Computed values

According to OFR2, CrMnNb4B4 (P4/m) has an E_f of -0.68 eV atom⁻¹.